PBEsol ΔSCF on r2SCAN+rVV10 geometries run on α-quartz SiO2(0001) with a geminal silanol density of 9.7 nm⁻², C atom (in C12H33HfN4; bonded to 3 H and C; C-C 1.51 Å) of reacted Hf(NEtMe)4 (turned into C12H33HfN4 (with H from the slab, on O)), surface coverage 0.70 nm⁻² (remark: not checked against measurements; other products may be lower) finished: C 1s photoelectron peak shift on the binding-energy scale, taking C bonded to 3 H and one C in vapor-phase TEMAH as zero = 0.52 eV
PBEsol ΔSCF on r2SCAN+rVV10 geometries run on monoclinic HfO2(-111) hydroxylated to 2.3 bridged and 2.3 terminal OH groups/nm², C atom (in C8H8O2Ru; bonded to 2 H and 2 C; one of 2 alike) of the adsorbed product of the step Ru(chd)(CO)3 → Ru(chd)(CO)2* + CO (chd = 1,3-cyclohexadiene), surface coverage 0.76 nm⁻² (remark: not checked against measurements; the product may have lower forms) finished: core-level C 1s binding-energy shift (relative to C bonded to 2 H and 2 C in gaseous Ru(chd)(CO)3) = -0.91 eV
HSE06 ΔSCF on r2SCAN+rVV10 geometries run on clean (100) surface of silicon with p(2×2) ordering of buckled dimers, C atom (bonded to H, 2 C and Ru; one of 9 alike) of intact adsorbed RuCp2, surface coverage 0.85 nm⁻² (remark: not checked against measurements; partly dissociated, with a bond stretched by over 18%) finished: core-level C 1s binding-energy shift (relative to C bonded to H, 2 C and Ru in gaseous RuCp2) = -0.07 eV
PBEsol ΔSCF on r2SCAN geometries run on α-aluminium oxide, pair made of a C substitutional on Al and a N substitutional on O, charge -2, atom: C with 1 N at 1.22 Å, part of the defect (remark: such values missed their lab check; less sure, as charge may have moved towards the hole) finished: ΔEB(C 1s) relative to C_Al (q = +1) = -6.72 eV
PBEsol ΔSCF on r2SCAN geometries run on diamond (carbon), substitutional Mg dopant, charge -2, atom: C with 3 C at 1.48 Å and 1 Mg at 1.83 Å, 1.8 Å from the defect (remark: such values missed their lab check) finished: ΔBE(C 1s) vs. defect-free bulk = -4.60 eV
r2SCAN ΔSCF on HSE06 geometries run on SiO2 on 4H-SiC(11-20), C atom (bonded to 4 Si at 1.82 to 1.88 Å; 1.8 Å from the defect's centre; 2.3 Å into the 4H-SiC from the interface) at a Si dangling bond (backed by three C) (charge 0; spin moment 1 μB; 0.8 Å into the 4H-SiC from the interface) in a stack (remark: atoms' shifts narrowly missed their lab check; one small model of the interface; the mean of any spin-split line) finished: C 1s core-level shift relative to the same atom in the defect-free structure = 0.04 eV
RPBE ΔSCF on r2SCAN+rVV10 geometries run on bare Ru(0001), C atom (in C3H9Si; bonded to 3 H and Si; one of 3 alike) of the adsorbed product of the step SiMe3(NMe2) → SiMe3* + NMe2*, coverage 0.99 per nm² (remark: not checked against measurements; the product may have lower forms) finished: C 1s binding energy plus the adsorbate-free surface's work function, minus the 1s binding energy of C bonded to 3 H and one Si in gas-phase Me3SiNMe2 = -1.42 eV
PBEsol ΔSCF on r2SCAN+rVV10 geometries run on p(2×1)-O/Mo(110) (0.5 ML, threefold hollow), C atom (in C6H18N3Ti; bonded to 3 H and N; one of 6 alike) of the adsorbed product of the step Ti(NMe2)4 → Ti(NMe2)3* + NMe2*, surface coverage 0.89 nm⁻² (remark: not checked against measurements; the product may have lower forms) finished: C 1s core-electron binding energy shift (ΔCEBE) referenced to C attached to 3 H and one N in gaseous Ti(N(CH3)2)4 after addition of the work function of the surface without adsorbates = -0.38 eV
PBEsol ΔSCF on r2SCAN+rVV10 geometries run on bare (110)-oriented tungsten surface, C atom (in C2H6Al; bonded to 3 H and Al, and to W of the surface) of reacted AlMe2Cl (split into C2H6Al (on W) and Cl (on W)), surface coverage 0.88 nm⁻² (remark: not checked against measurements; other products may be lower) finished: C 1s CLS (reference: C bonded to 3 H and Al in AlMe2Cl gas, WF of the adsorbate-free surface added) = -1.58 eV
PBEsol ΔSCF on r2SCAN+rVV10 geometries run on (0001) surface of β-Si3N4 with NH2 and NH coverages of 6.0 and 6.0 nm⁻², C atom (in CH5AlN; bonded to 3 H and Al) of the adsorbed product of the step N-AlMe2* + NH3 → N-AlMe(NH2)* + CH4 (earlier: AlMe3 monomer binds at N-H and loses Me as CH4), surface coverage 0.67 nm⁻² (remark: not checked against measurements; the product may have lower forms) finished: ΔEB(C 1s) relative to gaseous Me3Al (reference C bound to 3 H and Al) = -2.06 eV